Computed values

[rVV10] hafnium trisulfide (HfS3) (space group P21/m), cadmium-on-sulfur substitution (CdS) (site 3 of 3), 1-in-24 replacement (remark: doubtful: the moment doesn't fit the electron count, so bands are partly filled on this k-mesh): net spin moment of the cell = 0.660 μB, largest spin moment on one atom = 0.052 μB
[DFT (LDA)] In4AuPd (space group P4/mmm), neutral gold antisite on the palladium site (AuPd), 24-atom cell, μ_i = μ_i(pure element) (remark: doubtful: it includes the strain energy of another functional's geometry): formation energy = 0.5 eV
[vdW-DF3-opt2] Zn3Ca2Sr (space group P4/mmm), (110) facet, 5.2 Å thin film (remark: doubtful: it includes the strain energy of another functional's geometry): surface energy = 0.7 J/m²
[HISS+SOC] RhSnTe (space group P21/c), (110) surface, 8.8 Å film (remark: doubtful: it includes the strain energy of another functional's geometry): surface energy = 1.2 J/m²
[DFT-r2SCAN] ZnNi6Ta (space group P-6m2), neutral vacancy on the nickel sublattice (VNi) (site 1 of 2), supercell size: 24 atoms: mean outward shift of the defect site's first shell of neighbours = -0.021 Å, largest shift of a host atom = 0.117 Å
[DFT-r2SCAN] Mo2Ge3 (space group C2/m): volume = 17 Å³ per atom
[r²SCAN+rVV10] Na2Li2IrO4 (space group C2/m), (001) surface, 6.0 Å film: work function = 2.6 eV
[MS1] β-Mn-type Al2Mo3C, cadmium-on-aluminum substitution (CdAl), 1-in-8 replacement: density of states within about 0.4 eV of the Fermi level = 0.602 states/eV per atom
[DFT-r2SCAN] SnNi2Zr (space group P63/mmc), (10-10) facet, 3.7 Å thin film: surface energy = 2.3 J/m²
[DFT-PBEsol] BiK2Rb (space group Fm-3m), barium-on-rubidium substitution (BaRb), 1-in-8 replacement (remark: doubtful: the moment doesn't fit the electron count, so bands are partly filled on this k-mesh): net spin moment of the cell = 0.750 μB, largest spin moment on one atom = 0.092 μB
[r²SCAN+SOC] Hf2Ge (space group I4/mcm), beryllium-on-germanium substitution (BeGe), 1-in-8 replacement (remark: doubtful: it includes the strain energy of another functional's geometry): substitution energy = 1.7 eV
[PBEsol+D3(BJ)] Cs2KInCl6 (space group Fm-3m), (110) surface, 11.5 Å film: ionization potential = 6.5 eV
[DFT-PBEsol] GaNiTi (space group P-62m), (10-10) facet, 11.6 Å thin film: work function = 4.3 eV
[DFT-HSE06] Mg2C3 (space group C2/m), (100) surface, 18.6 Å film: calculated smallest direct gap = 1.988 eV
[RS-DDH] Lu2GeSiO7 (space group Cm), neutral Lu vacancy, 33-atom cell: calculated widest gap near the Fermi level = 4.067 eV, calculated gap between filled and empty levels = 2.846 eV, net spin moment of the cell = 3 μB, largest spin moment on one atom = 0.712 μB
[rVV10] Mo4S7Te (space group Cm), neutral vacancy on the molybdenum sublattice (VMo) (site 2 of 4), 24-atom cell, μ_i = μ_i(pure element): formation energy = 4.5 eV